Simulation summary

| Compound | Symmetry | System | Method | Result |
|---|---|---|---|---|
| BaPbHf2O6 | P4/mmm | - | DFT-PBE | average volume per atom 14.5 A^3/atom |
| MnMg4N4 | P-43m, cubic | - | DFT-PBEsol | crystallographic density Dx 3.155 g/cc; avg. NN distance rNN 2.051 Å; length of lattice vector a 4.785 Å; ⟨d⟩ from the Mn site to its 4 NNs 2.009 Å |
| AgCrTiS4 | P2/m | - | DFT-PBEsol | formation energy per atom -0.85 eV/atom |
| NbVO5 | Pm, monoclinic | +1.6% (001) biaxial strain | DFT-PBE | calculated minimum direct band gap 1.380 eV |